Computed values

Q: What does ωB97M-V//PBE0-D3(BJ) give for the gas-phase reaction Pt(PF3)4 → Pt(PF3)3 + PF3 (remark: not checked against measurements)?
A: The Gibbs free energy change of the reaction at 500 K and 1 bar is 10 kJ mol⁻¹ and the Gibbs free energy change of the reaction at 700 K and 1 bar is -33 kJ mol⁻¹.

Q: What does ωB97M-V//PBE0-D3(BJ) give for the gas-phase reaction [InMe2Cl]2 → 2 InMe2Cl?
A: The Gibbs free energy change of the reaction at 500 K and 1 bar is 44 kJ mol⁻¹ and the Gibbs free energy change of the reaction at 700 K and 1 bar is 6 kJ mol⁻¹.